DFT results

r²SCAN run on Li3Be3As2P (Cmme) finished: bulk modulus K = 59 GPa
r²SCAN run on FeAlN2 (P-4m2) finished: bulk modulus K = 192 GPa
r²SCAN run on MgNb6O16 (P1) finished: bulk modulus K = 116 GPa
GGA-PBEsol run on Ag₃Pd₄Zn (R3̄m) finished: bulk modulus K = 158 GPa
r²SCAN run on B₄Mg₃O (R3̄m) finished: bulk modulus K = 155 GPa
r²SCAN run on BaSi₅Zn (Pnma) finished: bulk modulus K = 72 GPa
r²SCAN run on KScSi (P4/nmm) finished: bulk modulus K = 29 GPa
r2SCAN+rVV10 run on Hg(IO3)2 (P21/c) finished: bulk modulus K = 49 GPa
r2SCAN+U run on BMoO₄ (I4₁/amd) finished: bulk modulus K = 258 GPa
r²SCAN run on cuprite Cu₂O finished: bulk modulus K = 127 GPa; vs lab value: bulk modulus = 105.7 GPa (Cu2O type, 293 K, adiabatic, Hill average from single-crystal elastic constants, ultrasonic pulse)
r2SCAN+rVV10 run on Bi2Ti2O7 (Ima2) finished: bulk modulus K = 128 GPa
r2SCAN+U run on Cu₃O₄Ti (P2/m) finished: bulk modulus K = 145 GPa